## H at the Σ3 (111)[1-10] symmetric tilt grain boundary in fcc Al, one solute atom per 0.83 nm²
r2SCAN meta-GGA results
remark: not checked against measurements
energy change on moving the solute from an interstitial site in bulk Al to its most stable site on either fracture surface: -0.59 eV